First-principles data

With r²SCAN, we obtain for the Ru2SnU2 (111) surface (space group P4/mbm) a specific surface energy of 1.21 J/m². With r2SCAN+D4, we obtain for SSeW (space group P-3m1) a shear modulus G of 38 GPa and a Young's modulus (Y) of 93 GPa.